First-principles data

r2SCAN predicts that monoclinic Au1 Nb1 Ti1 in P21/m, no. 11 has a 3d-projected electron count per Ti site in the occupied bands of 2.9, an occupied Ti 3d band centre relative to EF of -1.46 eV, a 4d-projected electron count per Nb site in the occupied bands of 4.4, an occupied Nb 4d band centre relative to EF of -1.80 eV, a 5d-projected electron count per Au site in the occupied bands of 9.6 and an occupied Au 5d band centre relative to EF of -5.27 eV.
r2SCAN gives tetragonal Cu1 La3 Zn2 in P4/mmm, no. 123 (remark: metallic, and in good metals electrons carry most of the heat) a K/G of 2.10, a longitudinal sound velocity of 3.58 km/s, a sound velocity vT (shear mode) of 1.93 km/s, an average speed of sound of 2.16 km/s, a Debye temperature θD of 218 K and a theoretical minimum κL of 0.48 W/(m K).
r2SCAN gives orthorhombic Al6 Cu2 Ni1 in Immm, no. 71 an E_f of -0.30 eV per atom.
r2SCAN+U+rVV10 gives monoclinic Bi1 Cl6 Cu2 in C2, no. 5 a computed bandgap of 0.58 eV.
r2SCAN+rVV10 predicts that In5As3Se3 in Pmm2 has an electron effective mass of 0.09 m_0.
r2SCAN+rVV10 gives rhombohedral Ir1 La8 Pt3 Te4 in R-3m, no. 166 a reflectance trough wavelength of 660 nm and a R_min at the reflectivity dip of 21 %.
r2SCAN gives orthorhombic Fe1 Ga2 Ti8 in Immm, no. 71 a largest local spin moment inside an integration sphere of 0.95 μB.
r2SCAN gives orthorhombic La2 Pd3 Zn5 in Ibam, no. 72 an average Bader volume of La of 22.3 Å3, an average Bader volume of Pd of 22.6 Å3 and an average Bader volume of Zn of 16.2 Å3.